[N12] OPRhY(101) [P4/nmm], thickness t = 10.5 Å (remark: doubtful: it includes the strain energy of another functional's geometry): surface formation energy = 1.1 J/m2
[DFT-r2SCAN] Hf2MnRh [P4/mmm]: N(E) within ~0.4 eV of EF = 0.347 states/eV per atom
[DFT-r2SCAN] InNbO4 [P2/c], (001) surface, 7.7 Å film (remark: doubtful: it includes the strain energy of another functional's geometry): surface formation energy = 1.4 J/m2
[PET-OMat-S (machine-learned potential)] CGe7 [Pmm2], Al(Ge) (site 1 of 5), 1 of 56 replaced: substitutional energy = 0.3 eV